We ran r²SCAN on a (112̄0) slab of Si₉C (R3m) (film 5.5 angstroms in thickness) (remark: doubtful: it includes the strain energy of another functional's geometry) and found that its E_surf is 1.26 J/m². We ran PBEsol on a (010) slab of In₃AuSn (Cm) (film 3.5 angstroms in thickness) and found that its E_surf is 0.56 J/m². We ran EAM (force field) on the (11-20) surface of AuAg6 (R-3) (11.4 Å film) and found that its E_surf is 1.11 J/m². We ran LDA on a (112̄0) slab of CuPt-type InAlP₂ (film 10.1 angstroms in thickness) (remark: doubtful: it includes the strain energy of another functional's geometry) and found that its E_surf is 0.91 J/m².